With r²SCAN, we obtain for mercury titanate (HgTiO3) (P-1, triclinic) a ΔEf of -2.11 eV per atom.
With r²SCAN, we obtain for the (301) facet of PbGd2ZrO7 (Imma, orthorhombic) (remark: may be polar) a surface formation energy of 1.18 J m-2.